Computed values

Ge in Fd-3m, in uniaxial strain normal to (111), lateral lattice held / PBEsol / true tensile stress (at 18% tensile strain): 13.6 GPa / true tensile stress (at 21% tensile strain): 13.3 GPa
amorphous In-Ga-Zn oxide (In:Ga:Zn = 2:1:2), metal with a share of the trapped electrons at an O vacancy holding one H (charge -1; with two electrons trapped on metals) / LAK on r2SCAN geometries (remark: such values missed their lab check; a learned potential made the glass; most sites may ionize in a larger cell; some sites aren't minima in HSE06; some sites include a lasting rearrangement of the glass; most sites are probably less stable than at charge +1) / size of the quadrupole coupling C_Q of ⁷¹Ga (mean over 5 sites where that is Ga): 24.4 MHz / size of the quadrupole coupling C_Q of ⁷¹Ga (lowest of 5 sites where that is Ga): 16.8 MHz / size of the quadrupole coupling C_Q of ⁷¹Ga (highest of 5 sites where that is Ga): 29.7 MHz / scatter (1σ) of the size of the quadrupole coupling C_Q of ⁷¹Ga (over 5 sites where that is Ga): 5.5 MHz